Simulation summary

DFT (r2SCAN) predicts that Ta4SeS7 in R3m (remark: doubtful: it includes the strain energy of another functional's geometry) has a ΔH_mix relative to TaSe₂ (R3̄m) and TaS₂ (R3̄m) of 0.369 meV/atom.

hybrid DFT (HSE06) predicts that a neutral Hg vacancy in AgHg2GaSe4 in I-42m (32-atom cell) has a calculated max. energy gap near EF of 0.820 eV and a calculated occupied-unoccupied gap of 0.000 eV.

TASK gives Sr substituting for Ba in melilite-type CoBa₂Si₂O₇ (25% Sr substitution) a calculated max. energy gap near EF of 1.607 eV and a calculated occupied-unoccupied gap of 1.607 eV.

DFT (PBEsol) gives a (112̄0)-oriented surface of MoW₄Nb in P3m1, No. 156 (thickness t = 9.0 Å) a γ_surf of 3.33 J/m^2.

DFT (r2SCAN) predicts that a (1 1 0)-oriented surface of Pt₃Si in C2/m, No. 12 (thickness t = 4.5 Å) has a work function Φ of 5.39 eV.

r2SCAN+rVV10 gives Hg substituting for Ga (next to 4 As) in Al₃Ga₃P₄As₂ in P4̄m2, No. 115 (1-in-12 replacement) a ΔE_sub of 1.90 eV.

DFT (PBEsol) gives Bi substituting for Sb (9-fold site) in Pd₆BaSb₄ in P6̄m2, No. 187 (1-in-12 replacement) an electronic density of states near the Fermi level (within about 0.4 eV) of 0.481 states/eV per atom.

DFT (r2SCAN) gives a neutral O interstitial in Ca2Pt7GaP3 in I-4m2 (26-atom cell) a largest displacement magnitude among host-lattice atoms of 1.619 angstrom.

PET-MAD-S 1.6 (machine-learned potential) gives Mo₂Ta₄ZrHfC₆ in Pm, No. 6 a transverse acoustic velocity vT in polycrystalline form of 3.302 km s⁻¹ and a Debye temperature ΘD from the average sound velocity of 473.4 K.

DFT-LDA gives a (0 1 0)-oriented surface of Ag₃Pt in C2/m, No. 12 (thickness t = 8.5 Å) (remark: doubtful) an electronic density of states near the Fermi level (within about 0.2 eV) of 0.300 states/eV per atom.

r2SCAN+SOC predicts that the neutral La vacancy in Cu₄PtLa in F4̄3m, No. 216 (24-site supercell) has an electronic density of states near the Fermi level (within about 0.4 eV) of 0.397 states/eV per atom.

SevenNet-0+D3(BJ) (machine-learned potential) predicts that barium aluminum oxide (BaAl₂O₄) in C2, No. 5 (remark: doubtful: the cell is unstable against strain in DFT) has a bulk modulus K of 87 GPa.

DFT (PBEsol) predicts that the neutral Ga vacancy (site 2 of 7) in Ga₇P₄AsSb₂ in Cm, No. 8 (supercell size: 28 atoms, reference: pure elements) (remark: doubtful: it relaxed to a cell whose proportions differ from the given one's by over 8%) has an energy of formation of 3.49 eV.

DFT (PBEsol) gives a (0 1 0)-oriented surface of NbTaTi₂O₈ in Immm, No. 71 (thickness t = 9.9 Å) a magnetic moment of 0.12 μB/atom.

BEEF-vdW predicts that Sn substituting for Al in cuprous aluminum tetrabromide (CuAlBr₄) in P4̄2c, No. 112 (1-in-4 replacement) (remark: doubtful) has a cell spin magnetic moment of 0.331 μ_B and a max. atomic spin moment ms of 0.062 μ_B.

DFT (r2SCAN) predicts that the neutral Ta vacancy (site 2 of 2) in W₄NbTa₃ in Pmmm, No. 47 (32-site supercell) has an electronic density of states near the Fermi level (within about 0.4 eV) of 0.764 states/eV per atom.